At the SevenNet-l3i5 (machine-learned potential) level, Lu2ScSn3O6 (space group C2/m) shows an isotropic aggregate VS of 2.625 km s⁻¹ and a Debye temperature ΘD from the average sound velocity of 346.1 K.

At the r²SCAN+D3(BJ) level, B2BaCaO6Sr (space group Cm) (remark: without LO-TO splitting) shows a highest optical phonon frequency at Γ of 1258 1/cm.

According to HSE, AuGaMg2Se4 (space group I-42m) (6 GPa) has an a-axis length of 5.818 Å, a length of lattice vector c of 11.01 Å, a theoretical density of 5.627 g/cm3, an average nearest-neighbor distance ⟨dNN⟩ of 2.420 Å, a d_min(Mg–first shell) of 2.488 Å and a longest Mg bond length in the first coordination shell of 2.488 Å.

At the PBEsol0 level, Ba2KOSb (space group P4/mmm) shows a theoretical direct gap Eg,dir of 1.472 eV.

According to GGA-PBEsol, FeIrPt2 (space group Pmmm) (remark: not the ground state) has a theoretical density of 18.89 g/cm3, an average nearest-neighbor distance ⟨dNN⟩ of 2.677 Å, an a-axis length of 2.692 Å, a b of 3.851 Å, a length of lattice vector c of 5.410 Å and an average Fe-site bond length (12 nearest neighbors) of 2.700 Å.

At the r²SCAN level, Li2CaMgCl6 (space group R3) shows a static k value of 8.5.

According to r²SCAN+SOC, WMo2 (space group P-1) (+3% biaxial strain in the (010) plane) has a theoretical band gap of 0.00 eV.

At the HSE level, K2MgNa2P4Zn3 (space group Fmm2) (uniaxial strain ε = +3% along [100]) (remark: without LO-TO splitting) shows a highest optical phonon frequency at Γ of 337 1/cm.

At the HSE level, O4SiSn (space group P2/c) shows a theoretical direct gap Eg,dir of 4.678 eV.

According to SevenNet-0 (machine-learned potential), Cu3Li (space group Pm-3m) (+2.4% shear deformation between [110] and [001]) has an energy relative to the unstrained structure of 1.298 meV atom⁻¹ and a shear stress σs of 1.460 GPa.

At the r²SCAN+D3(BJ) level, TiPt3S8 (space group P-3m1) shows a lowest q = 0 optical phonon frequency ν_opt (minus sign if imaginary) of 22.55 1/cm.

According to r²SCAN, Mo4Ta (space group I4/m) has an a-axis length of 7.105 Å, a length of lattice vector c of 3.178 Å, a theoretical density of 11.69 g/cm3, an average nearest-neighbor distance ⟨dNN⟩ of 2.739 Å, a d_min(Mo–first shell) of 2.731 Å and a longest Mo bond length in the first coordination shell of 2.773 Å.

According to HSEsol, NiTi2V2Zn (space group I-4m2) has a theoretical band gap of 0.00 eV.

At the HSE level, BAlNAs (space group R3m) shows a density of states within about 0.2 eV of the Fermi energy of 0.134 states/eV per atom.

At the GGA-PBEsol level, SrMg2TeO6 (space group R-3) shows a cell volume per atom of 12.7 Å^3/atom.

At the PET-MAD-S 1.6 (machine-learned potential) level, Hf4PtPd (space group P4/mmm) shows a C44 of 71.01 GPa, a VRH Poisson's ratio of 0.339, a longitudinal sound speed in the polycrystalline material of 3.600 km s⁻¹, an isotropic aggregate VS of 1.776 km s⁻¹ and a Debye temperature ΘD from the average sound velocity of 221.5 K.